- orthorhombic TeSe<sub>3</sub>O<sub>8</sub> (space group Ama2), -3% strain along [010], no Poisson relaxation: rVV10 strain energy E<sub>s</sub> 1.787 meV atom⁻¹, longitudinal stress in uniaxial tension (+) or compression (−) -1.310 GPa
- rhombohedral CdZn<sub>6</sub>S<sub>7</sub> (cadmium zinc sulfide) (space group R3m), strained +3.6% in shear between [11-20] and [0001]: Stillinger-Weber (force field) strain energy E<sub>s</sub> 2.035 meV atom⁻¹, shear component of the stress tensor 0.919 GPa
- tetragonal BeLiVO<sub>4</sub> (beryllium lithium vanadium oxide) (space group I-4), biaxial ε<sub>∥</sub> = +1.5%, (100) plane: optB88-vdW strain energy E<sub>s</sub> 1.386 meV atom⁻¹, mean in-plane stress (negative in compression) 1.787 GPa
- rhombohedral BaLaTe<sub>2</sub> (barium lanthanum telluride) (space group R-3m), biaxial ε<sub>∥</sub> = +2%, (0001) plane: SevenNet-0 (machine-learned potential) strain energy E<sub>s</sub> 3.458 meV atom⁻¹, mean in-plane stress (negative in compression) 0.712 GPa
- cubic CdF<sub>2</sub>, -2.25% strain along [111], no Poisson relaxation: GGA-PBEsol strain energy E<sub>s</sub> 3.646 meV atom⁻¹, longitudinal stress in uniaxial tension (+) or compression (−) -3.393 GPa
- AlB2P2As (space group I-4m2), +1% biaxial strain in the (001) plane: GGA-PBEsol strain energy E<sub>s</sub> 2.165 meV atom⁻¹, mean in-plane stress (negative in compression) 2.321 GPa
- triclinic RbAsCl<sub>3</sub>F (space group P1), biaxial ε<sub>∥</sub> = -1.5%, (001) plane: GGA-PBEsol strain energy E<sub>s</sub> 0.576 meV atom⁻¹, mean in-plane stress (negative in compression) -0.210 GPa
- rhombohedral Ga<sub>2</sub>NP (space group R3m), uniaxially strained by -2% along [1-100]: PET-MAD-S 1.6 (machine-learned potential) strain energy E<sub>s</sub> 3.115 meV atom⁻¹, longitudinal stress in uniaxial tension (+) or compression (−) -3.256 GPa